Computed values

At the PBEsol ΔSCF on r²SCAN geometries level, a complex of a F-on-O substitution and a Hf-on-Y substitution in cubic yttria (charge 0, on the Y site with 6 O at 2.25 to 2.33 Å, atom: O with 1 Hf at 2.07 Å and 3 Y at 2.33 to 2.40 Å, 2.1 Å from the defect) (remark: such values missed their lab check) shows a change in oxygen 1s binding energy from its perfect-crystal value of 0.32 eV.
According to r²SCAN+rVV10, an antipolar Pbca Hf0.5Zr0.5O2 (210) slab in vacuum (8 cation layers) (indices defined for lattice constants 10.0, 5.2, 5.1 Å, hafnium and zirconium occupying alternate planes, double-sided adsorption with 3 H2O per side in a 73 Å² cell) (remark: this method missed its lab check) has an E_surf (mean of both faces, relative to the crystal and free H2O at 0 K) of 0.66 J/m² and an integral adsorption energy per H2O, starting from the uncovered film (negative for exothermic uptake) of -1.998 eV.
According to PBEsol, the band of the N-H stretch of hydrogen-bonded NH bonded to two Si (one mode per cell) at the reacting site before the step N-H* + Hf(NMe2)4 → N-Hf(NMe2)3* + HNMe2 on amorphous Si3N4 with 4.3 NH2 and 4.3 NH per nm² (1.2 nm² cell) (remark: not checked against measurements; one small patch, and a learned potential made the glass) has an infrared intensity I⊥ (per cell, field perpendicular to the surface plane) of 38 km/mol.
According to DD-PBE0 on HSE06 geometries, a complex of a Sn-on-Ga substitution and a Ga-site vacancy in zinc blende gallium arsenide (F-43m) (charge -1, spin 1/2, about C1 symmetry, nucleus: As with 3 Ga at 2.45 to 2.46 Å, with the most spin) (remark: probably depends on the cell's size; sensitive to the k-mesh) has a Voronoi spin population of the atom of 0.362 electrons.
At the optB88-vdW//rev-vdW-DF2 level, the reaction Ni(CH2CHCH2)(Cp)* → Ni(cyclo[CCHCHCHCH])(CH2CHCH2)* + H* on Al/Ni-terminated NiAl(110) precovered with 12.8 Al per nm² (supercell area of 0.94 nm²) (remark: the same calculation in rev-vdW-DF2 missed its lab check on clean surfaces' barriers; the surface itself rearranges; a lower path, on which other bonds change too, may exist) shows a forward activation barrier from the adsorbed reactant of 2.27 eV and a transition-state energy referenced to the vapour-phase reactant of 0.17 eV.
According to r2SCAN, an In atom (bonded to 6 O; 3.41 Å from the defect) at an O vacancy (charge 0; the missing O was bonded to 4 In; nearest metals In at 2.0 Å, In at 2.1 Å, In at 2.3 Å, In at 2.8 Å and In at 3.4 Å) in amorphous In2O3 (remark: not checked against measurements; a learned potential made the glass; the structure isn't a minimum in HSE06; it may ionize in a larger cell; with the core hole its sign may differ) has an initial-state ΔBE(In 1s) vs. the In mean in the defect-free film of 0.04 eV and an initial-state ΔBE(In 1s) vs. the same atom without the defect of 0.23 eV.
According to r²SCAN on HSE06 geometries, a complex of a Ca-on-Al substitution and a Mg-on-Al substitution in wurtzite aluminum nitride (P6_3mc) (charge state 0, S = 1, approximately Cs symmetry) (remark: the ground state is unsure) has a N↑ − N↓ summed over all Al atoms of -0.01 electrons, a N↑ − N↓ summed over all Ca atoms of 0.09 electrons, a N↑ − N↓ summed over all Mg atoms of 0.00 electrons and a N↑ − N↓ summed over all N atoms of 1.92 electrons.
At the r2SCAN level, an In atom (with a share of the trapped electrons; neighbours O at 2.11, 2.25 and 2.30 Å; nearest metal Zn at 2.88 Å; 2.44 Å from the defect) at interstitial H (charge -1; as a hydroxyl; nearest metals Zn at 2.3 Å, In at 2.4 Å, Zn at 2.5 Å, Zn at 2.6 Å and In at 3.1 Å) in amorphous indium zinc oxide with an atomic In:Zn ratio of 1:2 (remark: such values missed their lab check, which had only other elements; a learned potential made the glass; it may ionize in a larger cell; metals trap two of the electrons, and in HSE06 such forms are almost never as stable as charge +1; includes a lasting rearrangement of the glass) shows a ¹¹⁵In quadrupolar coupling constant C_Q of -265 MHz and an EFG asymmetry parameter η of 0.58.